DFT results

alpha-Al$_2$O$_3$, point defect Cu$_\text{i}$, charge +1 by r²SCAN + T-matrix (remark: not checked against measurements; the defect's scattering is probably a little low; a weak resonance can come from the cell's size; rough, as an atom is too loosely held to be harmonic) => resonant phonon-scattering frequency 1.8 THz
a-In-Ga-O (cation ratio In:Ga = 3:1), 11 O atoms (those within 4 Å of the defect) at an O vacancy holding one H (charge +1; as H on metal; the missing O was bonded to 1 In and 2 Ga; nearest metals Ga at 1.7 Å, In at 2.2 Å, Ga at 2.4 Å, Ga at 2.7 Å and Ga at 3.5 Å) by r2SCAN (remark: not checked against measurements; a learned potential made the glass; without the cell's charged background, about 0.2 eV higher per unit of positive charge) => mean initial-state O 1s binding-energy shift (relative to the same atoms without the defect) 0.17 eV
gas-phase reaction WOCl4 + H2O → WOCl3(OH) + HCl by PBE0-D3(BJ) => magnitude of the transition state's imaginary frequency 686 cm-1, O-H distance in the transition state (breaking bond) 1.293 Å, W-Cl distance in the transition state (breaking bond) 2.844 Å, Cl-H distance in the transition state (forming bond) 1.486 Å, W-O distance in the transition state (forming bond) 2.039 Å
HF on Ru(0001) with 3.9 preadsorbed CO per nm², 1.02 nm² cell by optB88-vdW//rev-vdW-DF2 (remark: the same calculation in rev-vdW-DF2 missed its lab check on clean surfaces) => adsorption energy (negative if bound) -0.41 eV
gas-phase dissociative ionization e⁻ + MnMe2 → MnMe + CH3⁺ + 2 e⁻ by B2GP-PLYP-D3(BJ)//ωB97X-D3(BJ) (remark: not checked against measurements; a ground state's spin is unsure) => thermochemical threshold energy at 0 K 12.47 eV
reaction CoHF$_2$(g) → CoF$_2$(g) + H(g) by r²SCAN-D4//ωB97X-D3(BJ) (remark: not checked against measurements) => bond dissociation energy at 0 K 1.74 eV
Mo atom dissolved interstitially in amorphous TiO$_2$, charge +6, mean over cells' lowest sites by r2SCAN (remark: a learned potential made the glass) => Bader charge of Mo 2.83 e, net spin moment 0 μB
pristine Mo(110), surface Mo atom (bonded to 10 Mo, and to N of the adsorbate; level with the adsorbate-free surface's top heavy atom) beside reacted trisilylamine (split into H7NSi3 (on Mo) and 2 × H (on Mo)), coverage 0.89 per nm² by r²SCAN on r²SCAN+rVV10 geometries (remark: other products may be lower) => Bader charge of Mo (ground state) 0.31 e, Bader charge of Mo (with the core hole, counting its charge) -0.19 e
NaCl-type AsSn by r2SCAN (remark: not checked against measurements; the phonons aren't converged) => product ρλ of resistivity and mean free path (constant mean free path) 9.63 ×10⁻¹⁶ Ω m²
thermal ALD of TiSi2 on Si-terminated C49-TiSi2(021) (axes a < c < b) from Ti(N(CH3)2)4, then SiHCl3, then H2, doses: 10 Pa for 2 s then 100 Pa for 10 s then 100 Pa for 10 s, with 5 s purges by a mean-field microkinetic model on rev-vdW-DF2 (worse than guessing on published processes) (remark: this model missed its lab check; the model has no sink for the precursor's carbon, so any that stays limits growth; etching, with solid Si3N4 favoured; that may be false, as this functional puts deposition too far uphill) => net Si growth per cycle (300 °C) -0.36 atoms/nm², net Ti growth per cycle (300 °C) -0.18 atoms/nm²
Pca2_1 ZrO$_2$:(Gd,Ge) with 6.25% Gd and 3.12% Ge on the cation sublattice and 1.56% charge-compensating V_O on the O sublattice, stress-free, one quasi-random Zr29Gd2GeO63 cell, single domain, axis 1 the long one and 3 along the polarization as counted from fluorite by PBEsol (remark: not checked against measurements) => piezoelectric constant e31 -0.82 C/m², piezoelectric constant e32 -1.50 C/m², piezoelectric constant e15 0.06 C/m², piezoelectric constant e24 0.83 C/m²
amorphous In-Ga-Zn-O (In:Ga:Zn = 2:2:1), O atom (bonded to 1 In and 2 Zn; 3.23 Å from the defect) at interstitial H (charge -1; as a hydroxyl; nearest metals Zn at 2.4 Å, Zn at 2.5 Å, In at 2.8 Å, In at 2.9 Å and In at 2.9 Å) by HSE06 on r²SCAN geometries (remark: such values missed their lab check; a learned potential made the glass; metals trap two of the electrons, and in HSE06 such forms are almost never as stable as charge +1; includes a lasting rearrangement of the glass) => quadrupole coupling C_Q of ¹⁷O 5.14 MHz
SiH2N(C(CH3)(NCH3))(CH3) adsorbed on Sc/Si-terminated ScSi(010) (axes c < a < b) by r²SCAN+rVV10//rev-vdW-DF2 (remark: the same calculation in rev-vdW-DF2 missed its lab check; the program warned about an electronic state) => formation energy (against CH4(g), NH3(g), SiH4(g) and H2(g)) 2.69 eV
adsorbed BH$_2$ on Ir(111) with preadsorbed B at 21.3 atoms/nm², 1.03 nm² cell by r²SCAN+rVV10//rev-vdW-DF2 (remark: the same calculation in rev-vdW-DF2 missed its lab check on clean surfaces; the search may have missed a lower arrangement of the layer) => formation energy (against BH3(g) and H2(g)) -2.25 eV, change in adsorption energy from the clean surface (positive if weaker) 0.37 eV
amorphous form of InGaZnO$_4$, O atom (bonded to 2 Ga and 1 Zn; 3.49 Å from the defect) at an O vacancy (charge +2; the missing O was bonded to 1 In and 2 Zn; nearest metals In at 2.2 Å, Zn at 2.4 Å, Zn at 2.5 Å, Ga at 2.7 Å and Ga at 2.8 Å) by HSE06 on r²SCAN geometries (remark: such values missed their lab check; a learned potential made the glass) => quadrupole coupling C_Q of ¹⁷O 6.51 MHz
gaseous SiHF2I, name: difluoroiodosilane by binary-encounter-Bethe (BEB) theory on Hartree-Fock orbitals with an ωB97M-V threshold (remark: not checked against measurements) => total electron-impact ionization cross section at 100 eV 8.97 Å², total electron-impact ionization cross section at 200 eV 7.19 Å², total electron-impact ionization cross section at 500 eV 4.30 Å², total electron-impact ionization cross section at 1000 eV 2.63 Å²
gas-phase dissociative electron attachment e⁻ + ZrMeF2 → ZrMeF + F⁻ by PBE0-D3(BJ)//ωB97X-D3(BJ) (remark: not checked against measurements; a ground state's spin is unsure) => thermochemical threshold energy at 0 K 3.57 eV
reactant complex of the gas-phase reaction Ru(dmbd)(CO)2 + cyclo[NHSiH2NHSiH2] → RuH(cyclo[NSiH2NHSiH2])(dmbd)(CO)2, singlet; second reactant: a molecular model of a silazane ring of two Si; surface modeled: silicon nitride; dmbd: 2,3-dimethylbutadiene by r²SCAN-D4//ωB97X-D3(BJ) (remark: not checked against measurements; a structure keeps a stray imaginary mode) => enthalpy at 298 K relative to the separated reactants -121.4 kJ/mol
MoCl5 adsorbed on Si0.5Ge0.5(100)-(2×1), with one H on each dimer atom, coverage 0.82 per nm², intact by RPBE-D3//r²SCAN+rVV10 (remark: not checked against measurements; one random arrangement of the alloy; a bond of the surface opens) => adsorption energy (negative if bound) -0.76 eV
gas-phase reaction CH3OH → CH3 + OH by a collision-limit estimate on CCSD(T)//PBE0-D3(BJ) with Lindemann falloff (remark: not checked against measurements) => log10 of an upper bound on the rate constant in s⁻¹ (300 °C, in 100 Pa of N2) -19.7
m-HfO$_2$, point defect Mo$_\text{i}$, net spin 1 μB at charge +5 and 2 μB at charge +4 by HSE06 (remark: the spin is unsure; an unsure charge correction; such values missed their lab check) => emission width at 0 K (electron capture at charge +5) 0.53 eV
SrTiO$_3$/BaTiO$_3$ superlattice (perovskite structure, (111) orientation), 2 and 2 cation planes in turn, stress-free by r²SCAN+rVV10 (remark: not checked against measurements) => energy relative to 0.5 perovskite SrTiO3 + 0.5 perovskite BaTiO3 27.6 meV per formula unit
elementary step SiCl$_2$I$_2$* → SiClI$_2$* + Cl* on the Si-terminated (011) surface of MnP-type RhSi (axes b < a < c) by RPBE//rev-vdW-DF2 (remark: a reactant or product has no intact minimum; further bonds break past the saddle) => energy of the transition state relative to the gas-phase reactant 0.59 eV
Pca2₁ ZrO$_2$ with 3.12% Ba on cation sites, compensated by vacancies on 1.56% of O sites, stress-free, one quasi-random Zr31BaO63 cell by HSE06 (remark: not checked against measurements) => mean optical permittivity 4.65
Al-terminated RuAl(100) slab with adsorbed cyclo[CH$_2$CH$_2$CH$_2$CHCH] by rev-vdW-DF2 => shortest bond from adsorbate C to surface Al 2.03 Å, longest C-C bond length within the adsorbate 1.58 Å
Mo(NH)Cl$_2$* → Mo(HCl)NCl* on the Mo/N-terminated β-Mo$_2$N(001) surface by RPBE//rev-vdW-DF2 (remark: this method puts whole depositions too far uphill) => reaction energy (each species adsorbed separately) 1.47 eV
amorphous Na$_2$Si$_2$O$_5$ network, reaction Na-O + H2O → Na-OH + H-O of one molecule with one Na-O bond, at one 2.33 Å bond picked as typical, with the attacked Na bonded to 5 O, and the leaving O to 1 Si and 3 Na at angles of 94°, 101° and 113° to the bond by PBE0-D3(BJ) on r²SCAN+rVV10 geometries (remark: a learned potential made the glass) => computed gap of the cell at Γ (before the molecule comes) 6.00 eV, computed gap of the cell at Γ (with the molecule beside it, before it reacts) 6.09 eV
BiPh3 adsorbed on bare Cu(111), coverage 0.67 per nm², intact by rev-vdW-DF2 (remark: at best metastable, as a reacted form is lower in r2SCAN+rVV10) => shortest bond from adsorbate Bi to surface Cu 2.67 Å
NiAl (Pm-3m), step along [1-11] on the (110) surface, unreconstructed, one layer high, from the vicinal (4 3 -1) surface with terraces 8.2 Å wide by PBEsol => lowering of the step energy by relaxation (per period) 161 meV, number of missing neighbours per period (within 2.98 Å, beyond the terraces') 4, step period 4.96 Å, step height 2.02 Å
β-Ga$_2$O$_3$, V$_\text{O}$-V$_\text{O}$ associate, on the O site with 3 Ga neighbours at a mean 1.91 Å and the O site with 3 Ga neighbours at a mean 1.87 Å, net spin 0 μB at charge +2 and 1 μB at charge +1 by HISS + one-dimensional multiphonon theory with HSE06 coupling (remark: one charge is never the lowest (negative U); from an extrapolated curve; near or past the s-wave limit, so it only shows fast capture; such values missed their lab check badly, and real capture can be far faster) => direct multiphonon capture cross-section at 300 K (electron capture at charge +2) 1.1e-12 cm²
amorphous In-Ga-Zn-O (In:Ga:Zn = 1:2:1), O atom (bonded to 1 In, 2 Ga and 1 Zn; 2.53 Å from the defect) at interstitial H (charge +1; as a hydroxyl; nearest metals Ga at 2.4 Å, Ga at 2.4 Å, Zn at 2.4 Å, Ga at 2.7 Å and Zn at 2.8 Å) by r2SCAN (remark: such values missed their lab check; a learned potential made the glass; the sign means little, as η is near 1) => quadrupole coupling C_Q of ¹⁷O -2.74 MHz, field-gradient asymmetry η 0.97
ZrCp(NMe2)3 adsorbed on bare Pt(111), coverage 0.94 per nm², intact by r²SCAN+rVV10 => net Bader charge on the adsorbate 0.61 e, work function change on adsorption -2.42 eV